With r2SCAN+D3(BJ), we obtain for a sheet of Sn3TeSe8 [R-3m] (1 layer) a cleaving energy of 0.3 J/m2.
With DFT-HSE06, we obtain for a substitutional Si impurity at the As site (Si(As)) (site 5 of 6) in Ga5BAs6 [P1, triclinic] (1 in 24) a computed largest Eg near the Fermi energy of 1.009 eV and a computed HOMO-LUMO energy gap ΔEHL of 0.000 eV.
Calculations on a substitutional Ir impurity at the Si site (Ir(Si)) (site 2 of 2) in silicon diselenide [P2_1/c, monoclinic] (1 in 8) with PET-OMat-S+D3(BJ) (machine-learned potential) yield a substitution energy of 2.7 eV.
Calculations on a neutral Pd-on-Ga antisite (next to 3 Ga and 2 Pd) in BaPdGa6 [P4/mmm] (32-atom cell, from the pure elements) with MACE-MPA-0 (machine-learned potential) yield a ΔEf of 0.0 eV.
Calculations on a sheet of CdPSe2S [C2/m] (2 layers) with r2SCAN+D3(BJ)-ATM yield a valence band maximum below the vacuum level of 6.0 eV.
Calculations on a neutral Al vacancy (site 1 of 2) in Ga2Al2BAs5 [Cm] (30-atom cell, from the pure elements) with PET-OMat-S (machine-learned potential) yield a ΔEf of 3.2 eV.
With r2SCAN+D3(BJ), we obtain for a substitutional Sb impurity at the Ru site (Sb(Ru)) in Ba3ZrRu2O9 [P6_3/mmc, hexagonal] (1 in 4) a substitution energy of -1.2 eV.
With DFT-HSE06, we obtain for the (110) surface of Ti2MoNi [P4/mmm] (6.6 Å film) (remark: doubtful: it includes the strain energy of another functional's geometry) a surface formation energy of 2.4 J/m2.
Calculations on the neutral O vacancy (V(O)) (next to 4 In) in In4SnO8 [C2/m, monoclinic] (26-atom cell, from the pure elements) with DFT-PBEsol yield a ΔEf of 3.6 eV.
Calculations on a Ti2TaZn6(10-10) slab [P6/mmm, hexagonal] (18.9 Å film) with DFT-PBEsol yield a WF of 4.8 eV.
With MACE-MPA-0 (machine-learned potential), we obtain for Ti2TaAlIr4Co8 [Fmm2, orthorhombic] a compression modulus of 235 GPa.
With DFT-HSE06, we obtain for a substitutional Zn impurity at the Cu site (Zn(Cu)) (site 1 of 2) in BeCu2SnTe4 [I-4, tetragonal] (1 in 8) a computed HOMO-LUMO energy gap ΔEHL of 0.000 eV.